Calculated properties

r2SCAN predicts that Hg1 S3 Zn2 (Fdd2) has an electron band mass of 0.16 m₀.
r2SCAN+rVV10 gives Ge1 K1 Se3 Tl1 (C2/m) an electron band mass of 1.00 m₀.
r2SCAN+rVV10 predicts that Br2 Ca2 Mg1 O2 (I4/mmm) has an electron band mass of 0.82 m₀.
r2SCAN gives La4 O11 Rh4 (Pm) an electron band mass of 0.28 m₀.